We ran ωB97M-V/C-PCM//B3LYP-D4 on the aqueous cleavage of the Zn-O bond of Zn(OH)(H2O)2-OZn(OH)(H2O)2 (a cluster model of an oxide of In, Ga, Zn or Sn, such as IGZO or ITO) by H2PO4⁻ (3 further explicit waters, etchant at 1 mol/L, an alternative to the lowest path found, a path on which the metal first binds the new group) (remark: this method missed its lab check; the metal has fewer neighbors than in many solids, so may react far more easily than its film; the metal may hold too few waters; ωB97M-V's barriers on metals are below measured ones; forms with a further bridge, which can be much lower, were left out) and found that its free energy of activation ΔG_act (25 °C, max. rise from reactants or any prior minimum) is 33.9 kJ mol⁻¹.

We ran optB88-vdW//rev-vdW-DF2 on H2O/D0_23-ZrAl3(110) (Al-terminated) (remark: the same calculation in rev-vdW-DF2 missed its lab check) and found that its chemisorption or physisorption energy (negative if bound) is -0.58 eV.

We ran PBEsol on rescaled r²SCAN geometries on an interstitial Cl atom (Cl_i) in HfB2 (hafnium diboride) in P6/mmm (another low-energy site, Cl with 1 B and 3 Hf neighbors, 1.28 Å from the nearest ideal B lattice position) (remark: not checked against measurements) and found that its relative energy E_rel with respect to the site most favoured by r2SCAN (Cl with 2 neighbouring B, no zero-point correction) is 0.11 eV.

When diffusion of the interstitial N along the coincidence interface of NiAl(110) with Ta-terminated WC-type TaN(0001) (domain-matched at 13:20 surface unit cells, 16.1° twist, TaN carrying strains of 1.5% and -0.6%) is calculated with RPBE (remark: the same calculation in r2SCAN missed its lab check; an idealized interface), the migration activation energy Ea,m parallel to [001] is 1.73 eV, the migration activation energy Ea,m parallel to [1-10] is 1.73 eV, the minimum migration barrier over directions, relative to the bulk value is 1.33 eV and the migration barrier in the easiest direction minus the bulk's, plus the segregation energy is -1.30 eV.

We ran r2SCAN on an O atom (bonded to 1 In, 1 Ga and 1 Zn; 3.27 Å from the defect) at an O vacancy holding one H (charge +1; as H on metal; the missing O was bonded to 1 In, 1 Ga and 1 Zn; nearest metals Zn at 1.8 Å, In at 2.0 Å, Ga at 2.5 Å, Ga at 3.3 Å and In at 3.7 Å) in amorphous InGaZnO4 generated with a cooling rate of 3 K/ps (remark: not checked against measurements; a learned potential made the glass; without the cell's charged background, about 0.2 eV higher per unit of positive charge; with the core hole its sign may differ) and found that its initial-state O 1s core-level binding energy shift relative to the O average in the defect-free film is 0.52 eV and its defect-induced initial-state shift in the O 1s binding energy of the same atom is -0.01 eV.

We ran HSE06 on r²SCAN geometries on an O atom (bonded to 2 In and 2 Zn at 1.89 to 2.30 Å) in amorphous In-Zn oxide (In:Zn = 1:2) (defect-free, quenched sample 7) (remark: such values missed their lab check; a learned potential made the glass) and found that its NQCC C_Q for ¹⁷O is -2.14 MHz.

We ran r²SCAN+rVV10 on one Cs atom on suspended single-layer 1H-WS2 with one O substituting for S on the upper side (adatom arriving from the upper side, at its relaxed position) and found that its net Bader charge of Cs is 0.92 e, its r_min(Cs–O) is 2.77 Å and its r_min(Cs–W) is 4.23 Å.

We ran LDA on r²SCAN+rVV10 geometries on a shorted capacitor of polar (Pca21) HfO2 (001) between N-ended VN(111) electrodes (8 cation planes thick, rock-salt VN strained to fit the film, abrupt single-domain model, polarization counted from cubic fluorite) (remark: not checked against measurements; an electrode reconstructed) and found that its through-thickness electric field in the film (positive along P, negative against it) is 11.0 MV/cm.